Computed values

With HSE06, we obtain for Rb3Y2ScSe6 in C2/m a theoretical electronic band gap of 2.6 eV. With HSE06, we obtain for ZnAlSbTe in R3m a theoretical electronic band gap of 2.0 eV. Calculations on Mg2MnPd3Te3 in Imm2 with r²SCAN yield a theoretical electronic band gap of 0.0 eV. With r2SCAN0, we obtain for Ca9Hg11O20 in P-1 a theoretical electronic band gap of 4.5 eV.